orthorhombic Ba$_2$InTiS$_5$ in Cmc2$_1$ was studied in r2SCAN+rVV10, where its CBM effective mass equals 27.00 m_e. monoclinic Cs$_3$Bi$_2$NpSe$_6$ in C2/m was studied in r2SCAN+rVV10, where its CBM effective mass equals 0.64 m_e. Within r2SCAN+rVV10, monoclinic AsS$_2$ in C2 is found to have a CBM effective mass of 1.20 m_e. orthorhombic TlY$_2$F$_7$ in Cmmm was studied in r2SCAN, where its CBM effective mass equals 1.10 m_e. Within r2SCAN, monoclinic IrP$_3$O$_9$ in Cc is found to have a CBM effective mass of 14.00 m_e. Within r2SCAN+U+rVV10, orthorhombic NiBrCl in Pmn2$_1$ is found to have a CBM effective mass of 4.50 m_e. Within r2SCAN, Hg2CdO2(SO4) in P-1 is found to have a CBM effective mass of 0.49 m_e. Within r2SCAN, Na2NiSe2 in Cmc21 is found to have a CBM effective mass of 0.75 m_e. triclinic Sr$_2$TiTaO$_6$ in P$\bar{1}$ was studied in r2SCAN+U, where its CBM effective mass equals 0.74 m_e. NaNpO(PO4) in C2/c was studied in r2SCAN, where its CBM effective mass equals 4.40 m_e. Within r2SCAN, monoclinic Ba$_2$CrPaS$_6$ in P2$_1$/c is found to have a CBM effective mass of 9.30 m_e. Within r2SCAN+U, Li3Ni4FeO8 in P-1 is found to have a CBM effective mass of 2.30 m_e.